We ran r²SCAN shifted to the HSE06 gap on MgBeH4 (space group I4_1/amd) and found that its ordinary index n_o at 589 nm (E ⊥ c) is 1.88 and its refractive index along the c axis at 589 nm is 1.95.